Simulation summary

When oxygen vacancy near the interface of (0001)-oriented GaN with Al2O3 (Al2O3/GaN interface #1 (Ga-polar, (0001)), 4.8 Å on the amorphous Al2O3 side, bonded to 3 Al) is calculated with r2SCAN (remark: one site in one model; a metastable level in HSE06; not converged with the cell's size; the same calculation in HSE06 missed its lab check), the thermodynamic charge transition level ε(+1/0) referenced to the GaN valence band maximum is 1.13 eV.
We ran HSE06 on a •N≡Ga3 center near the interface of SiO2 on GaN(1-100) (1.0 Å from interface 1 on the GaN side) (remark: one site in one model; this method failed its lab check on Si and SiC) and found that its thermodynamic charge transition level ε(0/-1) referenced to the GaN valence band maximum is 1.41 eV, its depth of the (0/-1) level below the GaN conduction band minimum is 1.80 eV, its defect level (0/-1) above E_V of a-SiO2 is 2.31 eV and its depth of the (0/-1) defect level below the conduction band edge of amorphous SiO2 is 5.17 eV.